Calculated properties

PET-OMat-S (machine-learned potential) gives a neutral tin vacancy (V_{Sn}) (next to 1 Ge, 2 Si and 1 Sn) in Sn2GeSi5 (Cm, No. 8) (32-atom supercell, elemental reference states) a formation energy of 1.88 eV. PW91 predicts that a neutral O interstitial in beta-SrSi2 (I41/amd) (30-atom cell, Sr-rich) (remark: doubtful: it includes the strain energy of another functional's geometry) has a formation energy of -3.29 eV. PET-OMat-S (machine-learned potential) gives neutral antisite carbon on the nitrogen sublattice (C_{N}) in Fe8CN (Fm-3m, No. 225) (40-atom supercell, elemental reference states) a formation energy of 0.86 eV. PET-OMat-S (machine-learned potential) predicts that a neutral carbon vacancy (V_{C}) in Si2GeC (P-4m2, No. 115) (32-atom supercell, elemental reference states) has a formation energy of 0.55 eV. PET-OMat-S+D3(BJ) (machine-learned potential) gives a neutral Se-on-S antisite in TiSnSSe3 (P3m1) (24-atom cell, from the pure elements) a formation energy of 0.36 eV. MACE-MPA-0 (machine-learned potential) gives a neutral N interstitial in wurtzite GaN (P63mc) (36-atom cell, N-rich) a formation energy of 3.65 eV. SevenNet-l3i5 (machine-learned potential) predicts that a neutral W vacancy in WRe2 (P-3m1) (24-atom cell, W-rich) has a formation energy of 2.51 eV. SevenNet-0 (machine-learned potential) predicts that a neutral phosphorus vacancy (V_{P}) (4-fold site) in InBP2 (R3m, No. 160) (28-atom supercell, elemental reference states) has a formation energy of -1.43 eV. DFT-LDA predicts that a neutral Mo vacancy (site 2 of 2) in MoN (P63/mmc) (32-atom cell, N-rich) (remark: doubtful: it includes the strain energy of another functional's geometry) has a formation energy of -1.42 eV. GGA-PBE predicts that a neutral oxygen vacancy (V_{O}) (site 2 of 4) in K3Ta2NbO9 (P4/mmm, No. 123) (30-atom supercell, elemental reference states) (remark: doubtful: it includes the strain energy of another functional's geometry) has a formation energy of 5.52 eV. GGA-PBE gives a neutral silicon vacancy (V_{Si}) (next to 3 Hf, 9 Si, 1 Ti and 1 W) in Hf2TiWSi8 (C222, No. 21) (24-atom supercell, elemental reference states) a formation energy of 1.90 eV. PET-MAD-S 1.6 (machine-learned potential) gives neutral interstitial zirconium (Zr_{i}) in ZrWN2 (P-6m2, No. 187) (32-atom supercell, elemental reference states) a formation energy of 3.58 eV. GGA-PBEsol gives a neutral oxygen vacancy (V_{O}) (4-fold site) in InAl3O6 (R3, No. 146) (40-atom supercell, elemental reference states) a formation energy of 4.79 eV. GGA-PBEsol gives a neutral Cs-on-I antisite in CsI (Fm-3m) (32-atom cell, Cs-rich) a formation energy of 1.52 eV. DFT-LDA gives neutral antisite bismuth on the tellurium sublattice (Bi_{Te}) (site 2 of 7) in GeBi3SbTe7 (P3m1, No. 156) (36-atom supercell, elemental reference states) (remark: doubtful) a formation energy of 1.10 eV. GGA-PBE gives a neutral iodine vacancy (V_{I}) in NaLaBiI (P4/mmm, No. 123) (32-atom supercell, elemental reference states) (remark: doubtful) a formation energy of 3.21 eV. SevenNet-l3i5 (machine-learned potential) gives neutral antisite scandium on the gallium sublattice (Sc_{Ga}) (site 1 of 6) in ScAlGa6O12 (P1, No. 1) (40-atom supercell, elemental reference states) a formation energy of -4.18 eV. vdW-DF-C09 gives a neutral oxygen vacancy (V_{O}) (site 6 of 8) in SiO2 (P1, No. 1) (24-atom cell, Si-rich growth conditions) (remark: doubtful: it includes the strain energy of another functional's geometry) a formation energy of 1.15 eV. DFT-LDA predicts that a neutral Ga interstitial in In4GaP5 (Cm) (30-atom cell, from the pure elements) (remark: doubtful: it includes the strain energy of another functional's geometry) has a formation energy of 2.27 eV. PBE+D3(BJ) predicts that a neutral Al-on-Ga antisite in AlGaP2 (P-4m2) (32-atom cell, from the pure elements) (remark: doubtful: it includes the strain energy of another functional's geometry) has a formation energy of -0.35 eV. optB88-vdW predicts that a neutral molybdenum vacancy (V_{Mo}) in WMoTe4 (Pmma, No. 51) (24-atom supercell, elemental reference states) has a formation energy of 2.86 eV. PET-OMAD-S (machine-learned potential) gives a neutral gallium vacancy (V_{Ga}) (site 2 of 3) in GaAlAs2 (P1, No. 1) (24-atom supercell, elemental reference states) a formation energy of 3.34 eV. GGA-PBE predicts that a neutral Pb interstitial in Pb2CdS2Se (P-3m1) (24-atom cell, from the pure elements) (remark: doubtful: it includes the strain energy of another functional's geometry) has a formation energy of 3.64 eV. GGA-PBEsol gives a neutral Si vacancy (site 2 of 5) in Si5GeN8 (Pm) (28-atom cell, from the pure elements) (remark: doubtful: the cell isn't fully relaxed) a formation energy of 11.86 eV.